Simulation summary

With LAK on r²SCAN geometries, we obtain for a Zn atom (neighbours O at 1.94, 1.96 and 1.98 Å; H at 1.72 and 1.82 Å; nearest metal Ga at 3.05 Å; 1.72 Å from the defect) at an O vacancy holding two H (charge +1; as two H on metals; the missing O was bonded to 2 Ga and 1 Zn; nearest metals Ga at 1.7 Å, Zn at 1.8 Å, Ga at 2.9 Å, Zn at 3.5 Å and Zn at 3.5 Å) in non-crystalline Ga-Zn oxide of metal composition Ga:Zn = 1:5 (remark: a learned potential made the glass; the isotropic part lacks core polarization; this form is never the stable one in HSE06) an A_iso(⁶⁷Zn) of -70.8 MHz, a smallest-magnitude principal component of the zinc-67 hyperfine interaction of -51.6 MHz, a principal ⁶⁷Zn HFCC (middle in magnitude) of -69.2 MHz and a principal ⁶⁷Zn hyperfine coupling constant of largest magnitude of -91.5 MHz.

Calculations on AlH3(N(CH3)3)* on Al-terminated RuAl(100) with r²SCAN+rVV10//rev-vdW-DF2 (remark: the same calculation in rev-vdW-DF2 missed its lab check on binding energies) yield a harmonic free energy of adsorption at 10 Pa and 200 °C of -0.91 eV, a harmonic free energy of adsorption at 10 Pa and 300 °C of -0.62 eV and a harmonic free energy of adsorption at 10 Pa and 400 °C of -0.34 eV.

Calculations on β-phase Ga2O3 (C2/m) at a doping level of 3.2×10²¹ cm⁻³ (W substituting for 8.33% of the Ga atoms) (periodic array of neutral dopants, site beside 6 O, at the undoped r2SCAN lattice, a competing form, site symmetry m) with DFT-r2SCAN (remark: not checked against measurements) yield an energy relative to the preferred form with site symmetry m of 0.47 eV, a mean radius R1 of the first coordination shell of W of 2.077 angstrom, a minimum nearest-neighbor bond length d_min of W of 2.027 angstrom, a max. W NN distance of 2.126 angstrom, a displacement Δr of W relative to the host lattice site of 0.01 angstrom and a total magnetic moment per dopant of 1.25 μB.

Calculations on Si2H6* → 2 SiH3* on the Ru/Si-terminated (110) surface of CsCl-type RuSi with harmonic transition-state theory on optB88-vdW//rev-vdW-DF2 (remark: the same calculation in rev-vdW-DF2 missed its lab check on barriers; it probably has a faster way to split) yield a log10 of the reverse rate coefficient in s⁻¹ per surface site at 300 °C, for unit coverages of the reacting species of 6.0 and a log10 of the reactive sticking coefficient at 300 °C of 0.0.

Calculations on MoOCl4 adsorbed on a full inhibitor layer of trimethoxy(propyl)silane (bound by Si(nPr)(OMe)3 → SiC5H13O2* + CH2O* + ½ H2; 2.0 per nm²) on bare Mo(110) (1.54 nm² cell) with optB88-vdW//r²SCAN+rVV10 (remark: not checked against measurements) yield a non-dissociative adsorption energy (negative if bound) of -3.38 eV.

Calculations on the gas-phase dissociative ionization e⁻ + Si(OH)(OMe)2 → Si(OMe)2 + OH⁺ + 2 e⁻ with B2GP-PLYP-D3(BJ)//ωB97X-D3(BJ) (remark: not checked against measurements) yield a thermodynamic threshold energy at 0 K of 16.30 eV.

Calculations on the reaction Cu(iPr-amd)* + H* → Cu* + HiPr-amd* on Al-terminated θ-CuAl2(001) (HiPr-amd: N,N'-diisopropylacetamidine, iPr-amd: N,N'-diisopropylacetamidinate) with harmonic transition-state theory on optB88-vdW//rev-vdW-DF2 (remark: the same calculation in rev-vdW-DF2 missed its lab check on barriers; the surface itself rearranges; the saddle is only one stage's, and another may be higher; DFT didn't follow the whole path) yield a log10 of the reverse rate coefficient in s⁻¹ per surface site at 300 °C, for unit coverages of the reacting species of 3.6.

Calculations on gaseous BMe2(OMe) (name: methoxydimethylborane) with ωB97X-D3(BJ) yield a q_Hirshfeld(B) of 0.22 e, a Hirshfeld charge per methyl ligand of -0.07 e and a Hirshfeld (stockholder) charge of coordinated methoxide of -0.08 e.